Simulation summary

Crystal & Symmetry & System & Method & Remark & Result \\
\hline
amorphous In-Ga-Zn oxide (In:Ga:Zn = 3:1:1) & - & nearest metal to an H on metal at an O vacancy holding one H (charge -1; with two electrons trapped on metals) & r2SCAN ΔSCF & not checked against measurements; a learned potential made the glass; without the cell's charged background, about 0.2 eV higher per unit of positive charge; most sites may ionize in a larger cell; some sites aren't minima in HSE06; some sites include a lasting rearrangement of the glass; most sites are probably less stable than at charge +1 & mean Zn 2p core-level binding-energy shift over 14 Zn sites (relative to the Zn mean in the defect-free film) 0.02 eV; Zn 2p CLS (min. of 14 Zn sites, site BE minus average Zn BE in the defect-free film) -0.33 eV; Zn 2p core-level binding energy shift relative to the Zn average in the defect-free film (maximum over 14 sites where the atom is Zn) 0.86 eV; Zn 2p XPS binding energy shift from the zinc average of the defect-free film, mean of the 9 sites coordinated to 3 O and 1 H 0.03 eV; Zn 2p XPS binding energy shift from the zinc average of the defect-free film, mean of the 4 sites coordinated to 4 O and 1 H 0.00 eV \\
a-InGaO (In:Ga = 1:1) & - & O atom (bonded to 2 In and 1 Ga; 3.79 Å from the defect) at interstitial H (charge +1; as a hydroxyl; nearest metals In at 2.5 Å, Ga at 2.5 Å, Ga at 2.7 Å, Ga at 3.1 Å and Ga at 3.1 Å) & DFT-r2SCAN & such values missed their lab check; a learned potential made the glass; includes a lasting rearrangement of the glass & ¹⁷O quadrupole coupling C_Q (eQV_zz/h) 4.82 MHz; electric field gradient asymmetry parameter 0.62 \\
BSG oxide with a 4:15 B-to-Si atomic ratio (simulation cell Si₃₀B₈O₇₂) & - & reaction B-O + HCl → B-Cl + H-O of one molecule with one B-O bond, at a representative 1.36 Å B–O bond, attacked B coordinated by 3 O, leaving O by 1 B and 1 Si, B–O–Si angle 149° & rev-vdW-DF2 on r2SCAN+rVV10 geometries & barely checked against measurements; the glass is a bond-switching model; probably about 0.2 eV too low, to judge by coupled cluster on molecules; the attacked bond doesn't fully break & energy of the transition state with respect to the separated reactants (free molecule and glass) 0.85 eV; ΔE‡ relative to the molecule's lowest minimum beside the bond 1.06 eV \\
monoclinic HfO2 & P21/c & Sr on Hf's site next to interstitial H, charge -1, atom: Hf with 7 O at 2.08 to 2.18 Å and 1 H at 2.36 Å, 2.4 Å from the defect & PBEsol ΔSCF on r2SCAN geometries & such values missed their lab check, which had only other elements; the frozen core may make Hf's shifts 10 to 20% too large & Hf 4f core-level shift (CLS) referenced to the ideal bulk crystal -0.01 eV \\